Calculated properties

With r²SCAN+rVV10//rev-vdW-DF2, we obtain for the reaction HCN* → CN* + H* on Si/Ti-terminated Ti5Si3(0001) (remark: not checked against measurements; run without spin, with rev-vdW-DF2's change with spin added; the program warned about an electronic state) a reaction energy (each species adsorbed separately) of -0.15 eV.